Computed values

MoCoNi2Si5 [Imm2]; PBEsol; Debye temperature ΘD from the average sound velocity 488.8 K
ordered Hf0.75Zr0.25N [P-6m2]; LDA; DOS within ~0.4 eV of EF 0.253 states/eV per atom
FeRh2Ge (1 0 0) surface [I4/mmm], 7.9 Å film; PBEsol; net magnetic moment μ 0.93 Bohr magnetons per atom
BaMgBiH [P4/nmm], (100) surface, 9.4 Å film; LDA (remark: doubtful: it includes the strain energy of another functional's geometry); surface energy 0.65 J m-2
rubidium potassium niobium oxide Rb₂KNbO₄ [No. 121], neutral K-on-Rb antisite defect, 40-atom cell, from the pure elements; r2SCAN; E_f -0.11 eV
Hf4ZnGa [P4/mcc]; r2SCAN; E_f -0.30 eV/atom
HfTaNb2S8 [C2/m]; LDA; calculated band gap Eg 0.00 eV
V5W2Cr [I4/mmm], Ni at the Cr position (Ni(Cr)), 1 in 4; PBEsol; DOS within ~0.4 eV of EF 1.022 states/eV per atom
Sr3AlO4F [I4/mcm], K at the Sr position (K(Sr)) (10-fold site), 1 in 12; r2SCAN; total spin moment per cell 1.001 Bohr magnetons; maximum local spin moment 0.081 Bohr magnetons
Mg4Rh3Cu (1 0 0) surface [I4/mmm], 8.7 Å film; r2SCAN+rVV10; work function φ 4.20 eV
Ti3AsSe3 (0001) surface [P6_3/m], 8.8 Å film; PET-OMat-S (machine-learned potential); surface energy 0.80 J m-2
Ti6WIr5 [Cmmm]; r2SCAN; average volume per atom 14.9 Å3/atom